formula & case & method & remark & d_O-Si [Å] & length of the O-Hf bond to the adsorbed species [Å] \\
\hline
silanol-terminated SiO2 (α-cristobalite, (101) face) with 4.9 single ≡Si–OH sites per nm² & surface O atom (bonded to Si, and to Hf of the adsorbate; 0.4 Å below the adsorbate-free surface's top heavy atom) beside the adsorbed product of the step O-Hf(C5H5)(NMe2)2* + H2O → O-Hf(NMe2)2(OH)* + CpH (earlier: HfCp(NMe2)3 binds at O-H and loses NMe2 as HNMe2), 0.61 nm⁻² coverage & r2SCAN+rVV10 & the product may have lower forms & 1.61 & 1.95 \\